Simulation summary

Compound, Space group, System, Theory, Remark, Result
NbPdSi (10-10), #189, 3.7 Å thick, PBEsol, -, surface energy per unit area 2.33 J/m2
Sb2AsS2, #12, "Cr on the Sb site (3-fold site), 1 out of 12", PBEsol+DMFT, -, largest long-lived d-shell local moment in the paramagnetic state 3.435 Bohr magnetons; largest instantaneous d-shell moment m_inst 3.624 Bohr magnetons
HfTi2VSe8, #10, "2D slab, 2L", BEEF-vdW, -, work function 5.73 eV
MgYPt2, Fm-3m, -, SevenNet-l3i5 (machine-learned potential), without LO-TO splitting, top zone-centre optical mode 221 cm⁻¹
CaH2O2-II, -, "neutral vacant O site (4-fold site), 40-atom simulation cell, with respect to the elemental phases", r2SCAN, -, defect formation enthalpy ΔHf 4.10 eV
CdAt2, #12, -, HSE06+D3(BJ), -, calculated maximum bandgap in the neighbourhood of the Fermi energy 2.008 eV; calculated energy of the lowest unoccupied state relative to the highest occupied state 2.008 eV
Ga3PAs2, #5, -, GW (G0W0 from r2SCAN), -, calculated energy gap 1.99 eV
RhSbSe4, #12, -, r2SCAN+D3(BJ), -, formation energy from the elements -0.41 eV atom⁻¹
Ga8N7P, Cm, "neutral N vacancy (site 5 of 5), 32-atom cell, from the pure elements", MACE-MPA-0 (machine-learned potential), -, defect formation enthalpy ΔHf 2.83 eV
WMoSTe3, #11, "2D slab, layer count 1", TPSS, -, calculated Eg^dir 1.216 eV
LaPd5P, #123, "As on the P site, 1 out of 4", r2SCAN, -, density of states N(E) averaged over approximately EF ± 0.4 eV 0.360 states/eV per atom
Cs2SnZn2Te4 (010), #12, 6.7 Å thick, PBEsol, -, surface energy per unit area 0.32 J/m2